DFT results

Si7GeSn6 [Imm2], Mg incorporated on the Sn sublattice (site 6 of 6), 1-in-12 replacement by r2SCAN → unit-cell parameter a 4.129 Å, unit-cell edge length b 4.188 Å, lattice parameter c 42.54 Å, doped-site bond distance d_avg, averaged over the 4 nearest neighbours 2.615 Å, relative change in volume per atom 0.121 %
La3B4 [Immm] by HSE06 → DOS near EF (about ±0.4 eV) 0.530 states/eV per atom
CaTi2Ir2 [I4/mmm], neutral Ca-on-Ti antisite, 25-atom cell, from the pure elements by r²SCAN+SOC (remark: doubtful: it includes the strain energy of another functional's geometry) → formation energy 2.12 eV
V2Ta3S8 [C2/m] by PET-OMat-S (machine-learned potential) (remark: doubtful: the cell and its end members may not have kept one structure) → energy relative to the composition-weighted average of V5S8 and Ta5S8 in their C2/m forms 1.543 meV atom⁻¹
ordered Sc0.375In0.375Ga0.25N [C2/m] by HSE06 → theoretical largest spacing between adjacent energy levels near the Fermi level 2.467 eV, theoretical HOMO-LUMO gap 2.467 eV
ordered CdSn0.5Ge0.5As2 [I-4] by r2SCAN → unit-cell parameter a 6.059 Å, lattice parameter c 11.68 Å, ρ 5.546 g/cm^3, average nearest-neighbor distance ⟨dNN⟩ 2.521 Å, closest atom–atom distance 2.447 Å
ZrCaAsPO8 [Cm] by r2SCAN → ρ 3.697 g/cm^3, average nearest-neighbor distance ⟨dNN⟩ 1.703 Å, unit-cell parameter a 8.281 Å, unit-cell edge length b 5.492 Å, lattice parameter c 7.214 Å, conventional unit cell angle β 90.23 deg
Ti2Pt3 [Cmcm], (010) surface, 4.7 Å film by MACE-MPA-0 (machine-learned potential) → γ_surf 1.29 J m-2
Mo8Ta [I4/mmm] by SevenNet-0 (machine-learned potential) → compression modulus 236 GPa
SnMn2CaO6 [R3], Ga incorporated on the Sn sublattice, 1-in-4 replacement by HSE06 → theoretical HOMO-LUMO gap 0.000 eV, net spin magnetic moment per cell 31 Bohr magnetons, maximum local spin moment 4.290 Bohr magnetons
Cu3Ni2Ba [Cmcm] by HISS → DOS near EF (about ±0.4 eV) 0.354 states/eV per atom
LuNiAl2 [Cmcm], (110) surface, 11.1 Å film by PBEsol → γ_surf 1.97 J m-2